Computed values

According to r²SCAN+U, CoCrTeO6 (#163) has a Te 5p PDOS per atom integrated over occupied states of 1.2, an occupied Te 5p band centre relative to EF of -6.20 eV, an O 2p PDOS per atom integrated over occupied states of 5.0 and an occupied O 2p band centre relative to EF of -3.43 eV. According to r2SCAN meta-GGA, Ba2PmBiO6 (C2/m) has a Ba 5p PDOS per atom integrated over occupied states of 5.9, an occupied Ba 5p band center relative to the valence band maximum of -10.52 eV, a Pm 5d PDOS per atom integrated over occupied states of 1.4, an occupied Pm 5d band center relative to the valence band maximum of -1.99 eV, a Bi 6s PDOS per atom integrated over occupied states of 1.0 and an occupied Bi 6s band center relative to the valence band maximum of -7.97 eV. According to r2SCAN meta-GGA, LaNiRuSi2 (#119) has a La 5d PDOS per atom integrated over occupied states of 2.3, an occupied La 5d band centre relative to EF of -2.89 eV, a La 4f PDOS per atom integrated over occupied states of 0.2, an occupied La 4f band centre relative to EF of -2.13 eV, a Ni 3d PDOS per atom integrated over occupied states of 8.8 and an occupied Ni 3d band centre relative to EF of -2.54 eV. According to r2SCAN meta-GGA, Ag3InGa9 (#12) has a Ga 4s PDOS per atom integrated over occupied states of 1.3, an occupied Ga 4s band centre relative to EF of -5.63 eV, a Ga 4p PDOS per atom integrated over occupied states of 2.0 and an occupied Ga 4p band centre relative to EF of -3.97 eV. At the r2SCAN meta-GGA level, La2Zn3AlGe4 (#115) shows a La 5d PDOS per atom integrated over occupied states of 2.2, an occupied La 5d band centre relative to EF of -3.40 eV, a La 4f PDOS per atom integrated over occupied states of 0.2, an occupied La 4f band centre relative to EF of -1.67 eV, a Zn 3d PDOS per atom integrated over occupied states of 9.9 and an occupied Zn 3d band centre relative to EF of -8.20 eV. According to r²SCAN+rVV10, C12H14HgN6S2 (#2) has a Hg 5d PDOS per atom integrated over occupied states of 9.9, an occupied Hg 5d band center relative to the valence band maximum of -6.58 eV, a C 2p PDOS per atom integrated over occupied states of 2.6, an occupied C 2p band center relative to the valence band maximum of -5.38 eV, a N 2p PDOS per atom integrated over occupied states of 3.6 and an occupied N 2p band center relative to the valence band maximum of -5.04 eV. At the r2SCAN meta-GGA level, RbAcGeO4 (#11) shows a Ge 4s PDOS per atom integrated over occupied states of 0.5, an occupied Ge 4s band center relative to the valence band maximum of -5.82 eV, a Ge 4p PDOS per atom integrated over occupied states of 1.0, an occupied Ge 4p band center relative to the valence band maximum of -3.04 eV, an O 2p PDOS per atom integrated over occupied states of 5.0 and an occupied O 2p band center relative to the valence band maximum of -1.41 eV. According to r2SCAN meta-GGA, TaNb4Zn (#123) has a Ta 5d PDOS per atom integrated over occupied states of 3.9, an occupied Ta 5d band centre relative to EF of -1.73 eV, a Nb 4d PDOS per atom integrated over occupied states of 4.4, an occupied Nb 4d band centre relative to EF of -1.71 eV, a Zn 3d PDOS per atom integrated over occupied states of 9.9 and an occupied Zn 3d band centre relative to EF of -7.12 eV. At the r2SCAN meta-GGA level, MgPdPt4 (P21/m) shows a Pd 4d PDOS per atom integrated over occupied states of 9.4, an occupied Pd 4d band centre relative to EF of -2.69 eV, a Pt 5d PDOS per atom integrated over occupied states of 9.0 and an occupied Pt 5d band centre relative to EF of -3.26 eV. According to r2SCAN meta-GGA, PdCuP (F-43m) has a Pd 4d PDOS per atom integrated over occupied states of 9.1, an occupied Pd 4d band centre relative to EF of -3.81 eV, a Cu 3d PDOS per atom integrated over occupied states of 9.7, an occupied Cu 3d band centre relative to EF of -3.35 eV, a P 3p PDOS per atom integrated over occupied states of 3.9 and an occupied P 3p band centre relative to EF of -4.84 eV. According to r2SCAN meta-GGA, Pd6Ag5Bi (#71) has a Pd 4d PDOS per atom integrated over occupied states of 9.5, an occupied Pd 4d band centre relative to EF of -2.33 eV, an Ag 4d PDOS per atom integrated over occupied states of 9.8, an occupied Ag 4d band centre relative to EF of -4.33 eV, a Bi 6s PDOS per atom integrated over occupied states of 1.7 and an occupied Bi 6s band centre relative to EF of -11.56 eV. At the r2SCAN meta-GGA level, La3Al2Si4 (#12) shows a Si 3p PDOS per atom integrated over occupied states of 2.8 and an occupied Si 3p band centre relative to EF of -3.57 eV. According to r²SCAN+rVV10, TiTa2Te4Se2 (P3m1) has a Te 5p PDOS per atom integrated over occupied states of 4.2, an occupied Te 5p band centre relative to EF of -2.74 eV, a Se 4p PDOS per atom integrated over occupied states of 4.5 and an occupied Se 4p band centre relative to EF of -2.92 eV. According to r2SCAN meta-GGA, sodium cadmium orthophosphate (#62) has a Cd 4d PDOS per atom integrated over occupied states of 9.9, an occupied Cd 4d band center relative to the valence band maximum of -6.00 eV, a P 3p PDOS per atom integrated over occupied states of 1.1, an occupied P 3p band center relative to the valence band maximum of -4.73 eV, an O 2p PDOS per atom integrated over occupied states of 5.1 and an occupied O 2p band center relative to the valence band maximum of -2.59 eV. At the r2SCAN meta-GGA level, La4Cd2TlIn (R-3m) shows a Tl 6s PDOS per atom integrated over occupied states of 1.4, an occupied Tl 6s band centre relative to EF of -6.64 eV, a Tl 6p PDOS per atom integrated over occupied states of 2.3, an occupied Tl 6p band centre relative to EF of -1.28 eV, an In 5s PDOS per atom integrated over occupied states of 1.2 and an occupied In 5s band centre relative to EF of -5.32 eV. According to r2SCAN meta-GGA, MnIrCuGa (#216) has a Mn 3d PDOS per atom integrated over occupied states of 5.6, an occupied Mn 3d band centre relative to EF of -3.05 eV, an Ir 5d PDOS per atom integrated over occupied states of 8.2, an occupied Ir 5d band centre relative to EF of -3.15 eV, a Cu 3d PDOS per atom integrated over occupied states of 9.7 and an occupied Cu 3d band centre relative to EF of -3.40 eV.